DFT results

SiH₂Cl adsorbed on the Ru/Si-terminated (110) facet of RuSi with CsCl-type structure at an Si precoverage of 14.4 per nm², 0.97 nm² surface supercell
functional: r²SCAN+rVV10//rev-vdW-DF2
remark: the same calculation in rev-vdW-DF2 missed its lab check on clean surfaces; the surface itself rearranges
formation energy taking SiH₄(g), HCl(g) and H₂(g) as reference states: -1.21 eV
shift in adsorption energy vs. the clean surface (positive if weaker): 1.17 eV

Al₇ScN₈ (Cm), substitutional Ag impurity at the Al site (AgAl), ordered-alloy cell, site 2a, N coordination number 4, mean interatomic distance to these N atoms 1.91 Å
functional: DD-RSH-CAM
shortest Ag–N bond length, q = -1: 2.15 Å
Δr(Ag) from the lattice site, q = -1: 0.10 Å
shortest Ag–N bond length, q = -2: 2.26 Å
Δr(Ag) from the lattice site, q = -2: 0.14 Å

O vacancy with added S near the interface of SiO₂ on Si₀.₇₅Ge₀.₂₅(001) strained to Si, z = 0.3 Å into Si₀.₇₅Ge₀.₂₅, with z = 0 at interface 1
functional: HSE06 hybrid DFT
remark: one site in one model; not checked against measurements
E_b(S) at constant q = 0 (vs. free S atom, E_b > 0 means bound): 4.69 eV
S binding energy E_b (free-atom reference, E_F at the Si₀.₇₅Ge₀.₂₅ VBM, positive = bound): 4.69 eV
energy released on binding a free S atom with the Fermi level in the middle of the Si₀.₇₅Ge₀.₂₅ band gap: 4.69 eV
energy released on binding a free S atom with the Fermi level at the bottom of the Si₀.₇₅Ge₀.₂₅ conduction band: 4.69 eV

gaseous CoCp(C2Me2), name: (2-butyne)(cyclopentadienyl)cobalt
functional: r²SCAN-D4//ωB97X-D3(BJ)
remark: not checked against measurements; a ground state's spin is unsure
VIE: 6.89 eV
adiabatic ionization energy: 6.75 eV
vertical EA: 0.52 eV
adiabatic electron affinity (EA_a): 0.88 eV

amorphous In-Ga oxide (In:Ga = 1:1), In atom (bonded to 5 O; 3.95 Å from the defect) at interstitial H (charge -1; as H on metal; nearest metals Ga at 1.5 Å, Ga at 2.6 Å, Ga at 2.9 Å, In at 2.9 Å and Ga at 3.0 Å)
functional: LAK on r²SCAN geometries
remark: such values missed their lab check, which had only other elements; a learned potential made the glass; usually not the lowest form at this charge; includes a lasting rearrangement of the glass
¹¹⁵In quadrupolar coupling constant C_Q: 181 MHz

Ta(CH₃)₃Cl₂ + SiH₃N(CH₃)₂ → Ta(N(CH₃)₂)(CH₃)₂Cl₂ + SiH₃CH₃ (ligand exchange, gas phase)
functional: ωB97M-V//ωB97X-D3(BJ)
Eckart tunneling correction factor for the highest transition state at 100 °C: 1
Eckart tunneling correction factor for the highest transition state at 200 °C: 1
Eckart tunneling correction factor for the highest transition state at 300 °C: 1
Eckart tunneling correction factor for the highest transition state at 400 °C: 1

6 Co atoms clustered on an α-cristobalite SiO₂(101) surface having 4.9 single surface hydroxyls (one OH per Si) per nm², lowest-energy structure found, unreacted with the surface
functional: HSE06+D3(BJ)//r²SCAN+rVV10
remark: the same calculation in r2SCAN+rVV10 missed its lab check; may include a change of the surface itself; a much lower form may have been missed; rests on an intact structure that is metastable against reacting with the surface; the program warned about an electronic state; the flat form may be barely stable, or a saddle; the flat form isn't level
average adatom–adatom binding energy per atom of the cluster, isolated-adatom reference (positive = attractive): 1.15 eV
per-atom atomisation energy of the adsorbed cluster into gas-phase atoms, leaving the clean slab: 1.75 eV
dissociation energy into adsorbed 4-atom and 2-atom clusters: 2.14 eV

free-standing (001) nanosheet of β-Ga₂O₃ (C2/m) containing 5 layers of cations, indexed with a = 12.2 Å, b = 3.0 Å, c = 5.8 Å, no adsorbates
functional: one-shot HSE06 on r²SCAN+rVV10 orbitals and geometries
remark: not checked against measurements; the k-mesh can miss a band edge
IE (higher-E_vac face): 9.26 eV
electron affinity referenced to the higher of the slab's two vacuum levels: 6.31 eV

ZnInGaO4 (R3m), Pb on Zn's site, ordered model, charge +2, no free-carrier scattering, 1e20 defects/cm³, averaged over directions
functional: r²SCAN + T-matrix and Boltzmann transport
remark: this method missed its lab check on dopants that give free carriers; the defect's scattering is probably a little low; the real, disordered material conducts heat much less well
lattice thermal conductivity at 300 K with defect scattering from force-constant changes only: 21.0 W/m·K

reaction AlH(N(CH3)2)* → AlH* + N(CH3)2* on Al/Cu-terminated η2-CuAl(001) (axes b < c < a)
functional: harmonic transition-state theory on optB88-vdW//rev-vdW-DF2
remark: the same calculation in rev-vdW-DF2 missed its lab check on barriers
log10 of the forward rate constant in s⁻¹ at 200 °C: 2.3
log10 of the forward rate constant in s⁻¹ at 300 °C: 4.2
log10 of the forward rate constant in s⁻¹ at 400 °C: 5.5
lg(k_rev/s⁻¹) at 300 °C, site-normalised, unit coverages: 6.7

SiI₂CH₃(ads) → CH₃(ads) + SiI₂(ads) on Mo/Si-terminated t-MoSi₂(110)
functional: RPBE//rev-vdW-DF2
remark: not checked against measurements
ΔE of reaction with adsorbates at infinite separation: 0.98 eV

amorphous oxide with a metal composition of In:Ga:Zn = 1:4:1, Ga atom (with a share of the trapped electrons; neighbours O at 1.86, 1.92 and 1.99 Å; nearest metal Ga at 2.47 Å; 1.73 Å from the defect) at an O vacancy (charge 0; the missing O was bonded to 3 Ga; nearest metals Ga at 1.5 Å, Ga at 1.7 Å, Ga at 2.5 Å, Ga at 3.3 Å and Ga at 3.5 Å)
functional: LAK ΔSCF on r²SCAN geometries
remark: not checked against measurements; a learned potential made the glass
ΔBE(Ga 2p) relative to the Ga mean in the defect-free film: -0.43 eV